r2SCAN+rVV10 shifted to the HSE06 gap run on N3H12O7P [R3c, no. 161] finished: n(0) = 1.56, electronic part of the relative permittivity (εel) = 2.42, n(589 nm) = 1.57, birefringence Δn at long wavelengths = 0.021, birefringence at a wavelength of 589 nm = 0.022, νd = 82
r2SCAN meta-GGA run on Sr6Ir2In [Immm] finished: Sr 4d contribution to N(EF) in states per eV per Sr atom = 0.26, Ir 5d contribution to N(EF) in states per eV per Ir atom = 0.35, In 5s contribution to N(EF) in states per eV per In atom = 0.026, In 5p contribution to N(EF) in states per eV per In atom = 0.62
r2SCAN+rVV10 run on CaK4Br6 [R-3c, no. 167] finished: absolute value of eQV_zz/h at the bromine nucleus = 24.9 MHz, highest-frequency Br NQR line = 13.5 MHz
r2SCAN meta-GGA run on Ir2Ni2Co3 [C2/m, no. 12] finished: μ_0M_s = 1.17 T, Fermi-level spin polarization = -56 %
r2SCAN+rVV10 run on C4H16Cl4N2O2Pd [P2_1/c, no. 14] finished: conduction-band effective mass at 6° from the normal to the (001) plane = 23 mₑ
r2SCAN meta-GGA run on Mn4WTa3 [Pmmm, no. 47] finished: real part of the dielectric function at 633 nm = 20, Im(ε) at 633 nm = 35
r2SCAN meta-GGA run on Ta3MgCa4N8 [R-3m, no. 166] finished: interband imaginary permittivity ε″ at 0.5 eV = 2.9, interband imaginary permittivity ε″ at 0.75 eV = 0.64, interband imaginary permittivity ε″ at 1 eV = 0.25, interband imaginary permittivity ε″ at 1.25 eV = 0.97, interband imaginary permittivity ε″ at 1.5 eV = 0.79, interband imaginary permittivity ε″ at 2 eV = 1.4
r2SCAN+U run on MoTlLiF6 [C2, no. 5] finished: density of states effective mass for electrons = 10 mₑ, NC (300 K) = 8.1e+20 cm^-3, ΔE to next CB (same spin) = 2.32 eV, exchange splitting between the conduction band minima of the two spin channels = 1.10 eV, hole eff. mass = 6.5 mₑ, density-of-states mass md* for holes = 8.7 mₑ
r2SCAN meta-GGA run on Y5Rh15B4 [P4/mmm] finished: g(EF) = 0.72 per eV per atom
r2SCAN+rVV10 run on Sn4SiAs6 [Cc, no. 9], 119Sn Mössbauer resonance finished: average isomer shift relative to CaSnO3 or SnO2 = 2.25 mm/s
r2SCAN meta-GGA run on SnTaTi [I4/mmm, no. 139] finished: number of electrons in occupied 3d states per Ti atom = 2.9, Ti 3d-band center vs. EF (occupied states) = -1.38 eV, number of electrons in occupied 5d states per Ta atom = 4.1, Ta 5d-band center vs. EF (occupied states) = -1.95 eV, number of electrons in occupied 5s states per Sn atom = 1.4, Sn 5s-band center vs. EF (occupied states) = -8.01 eV
r2SCAN meta-GGA run on Zn2FeZr6 [P-62m, no. 189] finished: volume = 19.8 Å³ per atom
r2SCAN meta-GGA run on Sr2IrAuC [P4/mmm] finished: shear elastic modulus = 36.5 GPa, Young's modulus = 94.1 GPa, Poisson coefficient = 0.29, density = 8.29 g/cm³, bulk modulus (K) = 65.7 GPa, universal anisotropic index = 4.7
r2SCAN meta-GGA run on PaAcSr2N4 [P2/m, no. 10] finished: number of electrons in occupied 6d states per Ac atom = 1.5, barycentre of the filled part of the Ac 6d band referenced to the valence band edge Ev = -1.95 eV, number of electrons in occupied 5f states per Ac atom = 0.5, barycentre of the filled part of the Ac 5f band referenced to the valence band edge Ev = -2.21 eV, number of electrons in occupied 6d states per Pa atom = 2.1, barycentre of the filled part of the Pa 6d band referenced to the valence band edge Ev = -2.24 eV
r2SCAN meta-GGA run on RuMn2 [Fd-3m, no. 227], 99Ru Mössbauer resonance finished: chemical isomer shift of Ru relative to ruthenium metal = -0.31 mm/s, Ru quadrupole interaction eQV_zz = -0.11 mm/s, principal EFG component Vzz at the Ru site = -1.45 ×10²¹ V/m², ruthenium electric field gradient (EFG) asymmetry parameter = 0.48
r2SCAN+rVV10 run on ScPdCsCl6 [P312, no. 149] finished: E above hull = 77 meV per atom, cohesive energy (E_coh) = 3.78 eV per atom, density = 2.93 g/cm³
r2SCAN meta-GGA run on Ir2FeV [P4/mmm, no. 123] finished: average V Bader charge = 1.29 e, average Fe Bader charge = 0.54 e, average Ir Bader charge = -0.91 e
r2SCAN meta-GGA run on Ga5In [Immm, no. 71] finished: interband imaginary permittivity ε″ at 0.5 eV = 205, interband imaginary permittivity ε″ at 0.75 eV = 120, interband imaginary permittivity ε″ at 1 eV = 90, interband imaginary permittivity ε″ at 1.25 eV = 61, interband imaginary permittivity ε″ at 1.5 eV = 46, interband imaginary permittivity ε″ at 2 eV = 29
r2SCAN meta-GGA run on PtPd2Ni [P4mm, no. 99] finished: bare conduction-electron plasma energy Ep = 6.56 eV, smallest principal value of unscreened ħω_p = 5.83 eV, plasmonic figure of merit −ε′/ε″ at 633 nm = 1.0, solar absorptance of an opaque sample = 24 %, daylight transmission at 10 nm thickness = 23 %, spectral width of the indefinite-permittivity range = 0.00 eV
r2SCAN meta-GGA run on KAsF6 [R-3, no. 148] finished: ratio of bulk modulus to shear modulus = 1.84, longitudinal sound velocity = 3.25 km/s, sound velocity vT (shear mode) = 1.82 km/s, average speed of sound = 2.03 km/s, Debye characteristic temperature = 251 K, minimum lattice thermal conductivity = 0.67 W/(m K)
r2SCAN meta-GGA run on Rh5Y2As2 [P4/mmm, no. 123] finished: interband imaginary permittivity ε″ at 0.5 eV = 54, interband imaginary permittivity ε″ at 0.75 eV = 50, interband imaginary permittivity ε″ at 1 eV = 44, interband imaginary permittivity ε″ at 1.25 eV = 45, interband imaginary permittivity ε″ at 1.5 eV = 32, interband imaginary permittivity ε″ at 2 eV = 19
r2SCAN meta-GGA run on Ga4Ir3RhY2 [P-4m2, no. 115] finished: interband imaginary permittivity ε″ at 3 eV = 13, interband imaginary permittivity ε″ at 5 eV = 6.7
r2SCAN meta-GGA run on Sn2NiFeNb2 [I-42d, no. 122] finished: principal EFG component Vzz at the Ni site = -0.79 ×10²¹ V/m², nickel electric field gradient (EFG) asymmetry parameter = 0.00, absolute value of eQV_zz/h at the nickel nucleus = 3.11 MHz, highest-frequency Ni NQR line = 1.55 MHz, principal EFG component Vzz at the Sn site = -1.82 ×10²¹ V/m², tin electric field gradient (EFG) asymmetry parameter = 0.87
r2SCAN meta-GGA run on half-Heusler BiNiSc finished: stiffness coefficient c11 = 188 GPa, stiffness coefficient c12 = 54.9 GPa, stiffness coefficient c44 = 57.6 GPa
r2SCAN meta-GGA run on MgCa8 [I4/mmm, no. 139] finished: bare conduction-electron plasma energy Ep = 3.66 eV, smallest principal value of unscreened ħω_p = 3.45 eV, lowest plasmon excitation energy = 4.39 eV, transparency bandwidth above the plasmon resonance = 0.00 eV, plasmonic figure of merit −ε′/ε″ at 633 nm = 2.2, solar absorptance of an opaque sample = 23 %
r2SCAN+rVV10 run on C3H5KO4 [P21/c] finished: hole effective mass along a direction 9° from [10−1] = 10 mₑ, m*h,b = 25 mₑ, mh* (30° from a*) = 31 mₑ
r2SCAN meta-GGA run on VZn15 [P-6m2] finished: principal EFG component Vzz at the V site = -0.26 ×10²¹ V/m², vanadium electric field gradient (EFG) asymmetry parameter = 0.26, absolute value of eQV_zz/h at the vanadium nucleus = 0.328 MHz, highest-frequency V NQR line = 0.070 MHz
r2SCAN meta-GGA run on CrMnGaC [R3m] finished: volume = 11.4 Å³ per atom
r2SCAN+rVV10 run on C6H4Cl2CuN2 [P2_1/c, no. 14] finished: shear elastic modulus = 5.2 GPa, Young's modulus = 13.9 GPa, Poisson coefficient = 0.34, density = 2.03 g/cm³, bulk modulus (K) = 14.4 GPa, universal anisotropic index = 2.4
GW (G₀W₀@r2SCAN) run on BaSn2O3 [C2/c] finished: theoretical smallest direct band-gap energy Eg,dir = 2.73 eV, quasiparticle renormalization factor Z at the VBM = 0.78, quasiparticle renormalization factor Z at the CBM = 0.79, theoretical band gap including spin-orbit coupling = 2.29 eV, theoretical min. direct gap (incl. SOC) = 2.72 eV
r2SCAN+U run on Fe2Cu3CaSb2O12 [Pn-3, no. 201] finished: ratio of bulk modulus to shear modulus = 1.98, longitudinal sound velocity = 7.46 km/s, sound velocity vT (shear mode) = 4.10 km/s, average speed of sound = 4.57 km/s, Debye characteristic temperature = 619 K, minimum lattice thermal conductivity = 1.8 W/(m K)
r2SCAN meta-GGA run on In3MgY2 [Fmmm, no. 69] finished: real part of the dielectric function at 633 nm = 4.5, Im(ε) at 633 nm = 23